Calculated properties

| Crystal | Space group | Case | Method | Result |
|---|---|---|---|---|
| RbInTe<sub>2</sub> | I4/mcm | - | HSE06+D3 | calculated smallest valence-to-conduction band separation at the same k-point 2.21 eV; calculated band-gap energy (incl. SOC) 1.57 eV; crystallographic density D<sub>x</sub> 5.61 g/cm3; energy relative to competing phases -100 meV/atom |
| Sc<sub>10</sub>As<sub>3</sub>Te<sub>3</sub> | P-62m | - | r2SCAN | enthalpy of formation -1.05 eV per atom |
| Gd2TiO5 | Pnma | - | HSE06, on the structure from r²SCAN, of the electrons alone, at long wavelengths | n (HSE06) 1.988; birefringence Δn calculated with HSE06 0.021 |
| Ba<sub>4</sub>Bi<sub>2</sub>O | I4mm | temperature: 600, bands: hse06, carriers: holes, doping: 19 | AMSET without the carriers' screening of phonons (r²SCAN's bands fitted to HSE06's, without spin-orbit coupling) | thermoelectric power from AMSET for 10¹⁹ holes/cm³ at 600 K 367 μV/K; peak thermoelectric power factor (PF) for holes calculated with AMSET at 600 K 7.9 μW/(cm K²); (S²σ)_max for hole doping along the highest-PF axis (AMSET, T = 600 K) 11.8 μW/(cm K²); ratio of the maximum p-type power factor along the best axis to the worst-axis power factor at the same carrier concentration (AMSET, 600 K) 42.5; figure of merit zT at 600 K and optimal hole doping, using an assumed value of κ<sub>l</sub> 0.40 |
| ThNbC<sub>2</sub> | Pnma | - | isotropic Eliashberg theory in PBEsol | superconducting T<sub>c</sub> within the isotropic approximation to Eliashberg theory 0.5 K |
| CaGd<sub>4</sub>ON<sub>4</sub> | I4/m | temperature: 300 | HSE06 | relative contribution of four-phonon processes to the scattering of heat-carrying modes at 300 K, from the Boltzmann transport equation with HSE06 10.6 %; phonon mean free path at 50% cumulative lattice thermal conductivity at 300 K (BTE, HSE06) 45.3 nm |
| Li2InAlTe4 | I-4 | - | HSE06+D3 | enthalpy of formation -0.75 eV per atom |
| Na2Ti12O25 | P1 | (001) surface | r2SCAN | surface energy σ 0.66 J/m^2 |
| GeV<sub>2</sub>O<sub>6</sub> | P-1 | - | Boltzmann equation in the hybrid HSE06 | HSE06 BTE fraction of phonon thermal conductivity arising from intermode tunneling at 300 K 3.70 %; mean phonon Γ/ω (HSE06, 300 K) 2.0 % |
| Cu<sub>2</sub>GaBS<sub>4</sub> | I-4 | - | BSE on r²SCAN | B K-edge linear dichroism 2.24 Mb |
| AlSiTe<sub>3</sub> | P-31m | temperature: 300 | HSE06+D3 | lattice thermal conductivity along the c axis at 300 K (BTE, HSE06) 1.72 W m⁻¹ K⁻¹ |
| Ca3WO6 | P21/c | - | r²SCAN, of the electrons alone, at long wavelengths | n<sub>max</sub> − n<sub>min</sub> 0.038; refractive index (RI) 2.011 |
| Rb2Te5 | C2/m | - | HSEsol | static ε<sub>r</sub> 22.1 |
| NbSe2Cl2 | P-1 | - | r²SCAN's bands fitted to HSE06's (with spin-orbit coupling) | HSE06+SOC band gap of the bands used 1.87 eV |
| Ba<sub>2</sub>Mn<sub>2</sub>As<sub>2</sub>O | P6<sub>3</sub>/mmc | - | HSE06 | calculated smallest valence-to-conduction band separation at the same k-point 1.89 eV |
| Sc<sub>2</sub>S | P-3m1 | - | r2SCAN | bulk elastic modulus 79 GPa |
| HgZn2Te3 | Imm2 | temperature: 300 | r2SCAN | κ<sub>L</sub> along c at 300 K (r2SCAN-BTE) 2.08 W m⁻¹ K⁻¹ |
| Sc<sub>4</sub>Bi<sub>3</sub>Se | R-3m | spin-orbit: if heavy | the bands' velocities (r²SCAN, with PBEsol's spin-orbit correction) | Drude plasma energy at the r2SCAN level, with any correction for the spin-orbit interaction 2.58 eV |
| sulvanite Cu<sub>3</sub>VS<sub>4</sub> | - | - | Boltzmann equation in r²SCAN | relative coherence contribution to the lattice thermal conductivity at 300 K (BTE, r2SCAN) 1.21 %; max-to-min anisotropy ratio of the phonon thermal conductivity at 300 K from r²SCAN BTE calculations 1.00; lowest directional κ<sub>L</sub> at 300 K (r2SCAN, phonon BTE) 8.70 W m⁻¹ K⁻¹; average relative linewidth ⟨Γ/ω⟩ at 300 K from the r2SCAN phonon Boltzmann equation 1.71 %; avg. lattice thermal conductivity (LTC) at 300 K with the r2SCAN meta-GGA 8.7 W m⁻¹ K⁻¹ |
| stannite Cu<sub>2</sub>CdSiTe<sub>4</sub> | I-42m | - | perturbation theory (r²SCAN) | electronic relative permittivity ε<sub>el</sub> provided to AMSET 10.8 |
| Lu2GeTe | R-3m | - | r2SCAN | bulk elastic modulus 67 GPa |
| CuCd<sub>2</sub>GaTe<sub>4</sub> | I-4 | temperature: 300, bands: hse06, carriers: holes, doping: 19 | AMSET without the carriers' screening of phonons (r²SCAN's bands fitted to HSE06's, with spin-orbit coupling) | thermoelectric power from AMSET for 10¹⁹ holes/cm³ at 300 K 265 μV/K; peak thermoelectric power factor (PF) for holes calculated with AMSET at 300 K 10.8 μW/(cm K²); (S²σ)_max for hole doping along the highest-PF axis (AMSET, T = 300 K) 10.9 μW/(cm K²); ratio of the maximum p-type power factor along the best axis to the worst-axis power factor at the same carrier concentration (AMSET, 300 K) 1.0; figure of merit zT at 300 K and optimal hole doping, using an assumed value of κ<sub>l</sub> 0.26 |
| TiV3O8 | P1 | - | r²SCAN+U | crystallographic density D<sub>x</sub> 3.92 g/cm3; energy relative to competing phases 23 meV/atom |
| Y<sub>3</sub>AlN | Pm-3m | (100) slab | r2SCAN | surface energy σ 1.20 J/m^2 |